r²SCAN gives a (112̄2) slab of Zr₂Sc₃Si₃ [#193] a surface energy γ of 1.6 J m-2.
r²SCAN predicts that a (301) slab of Pt₅Rh₄ [#139] has a surface energy γ of 1.9 J m-2.
r²SCAN+rVV10 gives a (012) slab of MnTl₂Cl₄ [#11] a surface energy γ of 0.2 J m-2.
r²SCAN predicts that a (111) slab of Ni₃CoSi₄ [#6] (NM calculation) has a surface energy γ of 2.0 J m-2.
r²SCAN gives a (112) slab of In₁₆ZnGe₇Te₃₂ [#82] (remark: may be polar) a surface energy γ of 0.3 J m-2.
PBEsol predicts that the (20-23) surface of Cu2ZrSn [P63/mmc] has a surface energy γ of 1.6 J m-2.
r²SCAN gives a (112) slab of MnZrSi₂ [#71] a surface energy γ of 2.0 J m-2.
r²SCAN+rVV10 gives the (311) surface of MgNb2O6 [Pbcn] a surface energy γ of 1.3 J m-2.
r²SCAN gives a (100) slab of Pd₂BaS₄ [#11] a surface energy γ of 0.7 J m-2.
r²SCAN predicts that a (130) slab of GaCu₄Y [#65] has a surface energy γ of 1.6 J m-2.
r²SCAN predicts that the (2-15) surface of Cd8Al8BiSb7Te8 [P1] has a surface energy γ of 0.4 J m-2.
r²SCAN predicts that a (010) slab of AlGa₂AsTe₃ [#1] has a surface energy γ of 0.4 J m-2.
r²SCAN predicts that the (021) surface of BaAu11Zn [C2/m] has a surface energy γ of 0.8 J m-2.
r²SCAN gives a (010) slab of NiFeSb₄ [#10] a surface energy γ of 0.9 J m-2.
r²SCAN+rVV10 predicts that a (110) slab of Sn₅S₆ [#12] has a surface energy γ of 0.2 J m-2.
r²SCAN predicts that a (130) slab of Au₅La₂Ge₃ [#72] has a surface energy γ of 0.9 J m-2.